First-principles data

- monoclinic diarsenic tritelluride, N interstitial (N(i)): r2SCAN+rVV10 (remark: this charge state isn't settled) dNN(N–As) at q = +1 1.89 Å
- aqueous equilibrium [Sr(C2H5O7P2)(H2O)7]⁻ ⇌ [Sr(C2H4O7P2)(H2O)5]²⁻ + 2 H2O + H⁺, ligand, in any protonation state: 1-hydroxyethane-1,1-diphosphonate: r2SCAN-D4/SMD//B3LYP-D4 with 12 explicit outer waters (remark: the same calculation in ωB97M-V/SMD missed its lab check; the method's mean absolute error on like measurements is 2.6 log units) −log Ka at 25 °C 1.7
- gaseous AlFCl2, name: dichlorofluoroaluminium: G0W0@ωB97X-D3(BJ)//ωB97X-D3(BJ) (remark: not checked against measurements) binding energy of occupied level 2, counted from the highest, with levels of like energy grouped 12.8 eV, binding energy of occupied level 3, counted from the highest, with levels of like energy grouped 13.1 eV, binding energy of occupied level 4, counted from the highest, with levels of like energy grouped 14.0 eV, binding energy of occupied level 5, counted from the highest, with levels of like energy grouped 15.3 eV, binding energy of occupied level 6, counted from the highest, with levels of like energy grouped 15.8 eV, binding energy of occupied level 7, counted from the highest, with levels of like energy grouped 17.4 eV
- the reaction CNC(CH3)NC* + O* → CNC(CH2)NC* + OH* on Ni(111): harmonic transition-state theory on rev-vdW-DF2 (remark: this method missed its lab check on barriers) log₁₀(k1/s⁻¹), forward step, per site with θ = 1 for each adsorbed reactant, T = 200 °C -1.0, log₁₀(k1/s⁻¹), forward step, per site with θ = 1 for each adsorbed reactant, T = 300 °C 1.3, log₁₀(k1/s⁻¹), forward step, per site with θ = 1 for each adsorbed reactant, T = 400 °C 2.9, log10 of the backward rate constant in site⁻¹ s⁻¹ at 300 °C and unit coverages 8.4
- Ge dangling bond backed by Ge_2O, with added SH, in the interface region of HfO2 on a Ge(001) substrate, in the germanium layer, 0.3 Å away from interface 2 with HfO2, bottom (001) face: r²SCAN (remark: one site in one model; the site was built around H, so may be tight; a lower structure may be missing; not checked against measurements) binding energy (positive if bound) relative to a free SH radical, charge +1 before and after 1.42 eV
- non-crystalline InGaZnO4, reaction In-O + HBr → In-Br + H-O of one molecule with one In-O bond, for one 2.19 Å bond chosen as representative, with 6 O around the In under attack and 4 In around the leaving O, at 108°, 112° and 139° to the bond: r2SCAN+rVV10 (remark: a learned potential made the glass; the molecule falls apart with no barrier; the attacked bond doesn't fully break) calculated Γ-point band gap of the product supercell 1.05 eV
- Si(110), with one H on each top Si atom, etch step I2(g) → I (on the site's neighbour I) + I (on the site's neighbour Si), with the surface's Si-Si (the named bond) parted (the first reaction of I2 near the Si-Si chain bond of (*Si)(*SiH)SiI2; once the site has reacted with 1 HI), 1.25 nm² cell: RPBE//r2SCAN+rVV10 (remark: r2SCAN+rVV10 missed its lab check on barriers; a barrierless path may exist; a lower path may exist; another bond may react more easily) barrier height ΔE‡ above the adsorbed pre-reaction complex 1.43 eV, barrier height relative to the separated reactants 1.40 eV, back-reaction barrier 0.58 eV
- gaseous WH2Cl, name: chlorodihydridotungsten: binary-encounter-Bethe (BEB) theory on G0W0 levels//ωB97X-D3(BJ) (remark: not checked against measurements) peak total electron-impact ionisation cross-section 10.5 Å², electron impact energy at maximum σ_ion 64 eV
- amorphous Ga-Zn oxide (Ga:Zn = 2:1), O atom (bonded to 3 Ga; 3.24 Å from the defect) at interstitial H (charge -1; as a hydroxyl; nearest metals Ga at 2.5 Å, Ga at 2.7 Å, Ga at 3.1 Å, Ga at 3.3 Å and Ga at 3.3 Å): r²SCAN (remark: such values missed their lab check; a learned potential made the glass; metals trap two of the electrons; includes a lasting rearrangement of the glass) nuclear quadrupole coupling constant C_Q of ¹⁷O 5.80 MHz, quadrupole asymmetry parameter η 0.15
- zinc-blende SiGe [F-43m], Ta on Si's site, an ordered alloy, charge 0, spin 1/2, about D2d symmetry, nucleus: Si with 4 Ge at 2.39 to 2.41 Å, 3.97 Å from the atom with the most spin, mean of 8 alike: r2SCAN on HSE06 geometries (remark: the isotropic part lacks core polarization) ²⁹Si Fermi contact term -38.1 MHz, silicon-29 dipolar hyperfine coupling constant (A∥ − A_iso)/2 -1.38 MHz
- bixbyite In2O3 [Ia-3], Ir on In's site, on the In site with 6 O neighbours at a mean 2.18 Å, net spin 1 μB at charge +1 and 0 μB at charge 0: r²SCAN (remark: the carrier changes its orbital on the way; such barriers missed their lab check, and real ones can be far lower) classical e⁻ capture barrier (CCD curve crossing, q_initial = +1) 0.10 eV, Marcus barrier height for electron trapping at the defect with charge +1 0.10 eV
- reaction Rh(MeCp)(chd)* → Rh(chd)* + (MeCp)* on Rh(111) precovered with 7.6 O per nm², 1.57 nm² cell, chd: 1,3-cyclohexadiene: RPBE//rev-vdW-DF2 (remark: includes a transfer of charge that depends on the cell, and is probably overstated; the layer has a lower arrangement that the search missed; the search may have missed a lower arrangement of the layer) activation energy from the adsorbed reactant 1.80 eV